DFT results

Compound & System & Functional & Remark & Dissociation energy at 0 K [eV] \\
\hline
rearranged Nb(O)H$_{2}$⁺ → Nb(O)H⁺ + H (gas phase) & - & ωB97M-V//ωB97X-D3(BJ) & not checked against measurements; a ground state's spin is unsure & 2.61 \\
gas-phase dissociation ZnEt2(NH3)⁻ (in loosely held pieces) → ZnEt(NH3) + C2H5⁻ & - & ωB97M-V//ωB97X-D3(BJ) & not checked against measurements; more diffuse functions might bind the anion more; the ion is at best metastable; a dipole-bound anion wouldn't show in this basis & 2.54 \\
the gas-phase dissociation Nb(NtBu)(OH)2⁺ → Nb(NtBu)(OH) + OH⁺ & - & ωB97M-V//ωB97X-D3(BJ) & not checked against measurements; a ground state's spin is unsure & 11.56 \\
breakup of the free negative ion SiClI$_{2}$⁻ into SiClI and I⁻ fragments & - & ωB97M-V//ωB97X-D3(BJ) & not checked against measurements & 1.64 \\
the gas-phase dissociation TaCl5(NCMe)⁻ → TaCl4(NCMe) + Cl⁻ & NCMe: acetonitrile & ωB97M-V//ωB97X-D3(BJ) & not checked against measurements & 2.14 \\
gas-phase dissociation GaMe2(NiPr2)⁺ → GaMe(NiPr2) + CH3⁺ & - & ωB97M-V//ωB97X-D3(BJ) & not checked against measurements & 6.03 \\
H atom loss from gas-phase TaHCl$_{4}$⁻ to give TaCl$_{4}$⁻ & - & ωB97M-V//ωB97X-D3(BJ) & not checked against measurements; a ground state's spin is unsure & 2.77 \\
gas-phase reaction CH$_{2}$I$_{2}$⁻ (weakly bound complex) → CH$_{2}$I + I⁻ & - & ωB97M-V//ωB97X-D3(BJ) & not checked against measurements & 0.29 \\
gas-phase dissociation InMe2(NSi2H6)⁺ → InMe2 + NSi2H6⁺ (rearranged) & - & ωB97M-V//ωB97X-D3(BJ) & not checked against measurements & 1.21 \\
gas-phase dissociation Si(nPr)(OMe)3⁺ → Si(OMe)3 + nPr⁺ (rearranged) & - & ωB97M-V//ωB97X-D3(BJ) & not checked against measurements & 2.23 \\
gas-phase dissociation AlMe(NHtBu)⁺ → AlMe + NHtBu⁺ (rearranged) & - & ωB97M-V//ωB97X-D3(BJ) & not checked against measurements & 1.78 \\
fragmentation of gas-phase Be(OH)$_{2}$⁺ to OH⁺ and neutral Be(OH) & - & ωB97M-V//ωB97X-D3(BJ) & not checked against measurements & 7.47 \\